Simulation summary

Crystal & Case & Theory & Remark & Result \\
\hline
(2×1)-reconstructed Si(100) surface with each dimer atom capped by one F & surface Si atom (bonded to F and 2 Si, and to C of the adsorbate; 1.4 Å below the adsorbate-free surface's top heavy atom) beside reacted CO2 (inserted into a surface Si-Si bond), coverage 0.85 × 10¹⁴ cm⁻² & r2SCAN ΔSCF on r2SCAN+rVV10 geometries & other products may be lower & Si 2p3/2 core-level binding energy (CLBE, from the surface's pre-adsorption vacuum level, aligned to one measured peak) 106.99 eV; Si 2p3/2 binding energy shift relative to the substrate peak 1.44 eV; initial-state contribution to the substrate-referenced silicon 2p3/2 binding-energy shift 0.77 eV; final-state contribution to the Si 2p3/2 core-level shift relative to the substrate peak 0.67 eV \\
bare (0001) β-Si$_{3}$N$_{4}$ & surface Si atom (bonded to 3 N, and to F of the adsorbate; 0.4 Å below the adsorbate-free surface's top heavy atom; one of 2 alike) beside reacted SiF4 (split into F3Si (on N and Si) and F (on Si)), coverage 0.67 × 10¹⁴ cm⁻² & HSE06 ΔSCF on r2SCAN+rVV10 geometries & its lab check passed, but had no case like this; the surface is metastable, as it has a lower form; other products may be lower & Si 2p3/2 core-level binding energy (CLBE, from the surface's pre-adsorption vacuum level, aligned to one measured peak) 107.73 eV; Si 2p3/2 binding energy shift relative to the substrate peak 0.91 eV \\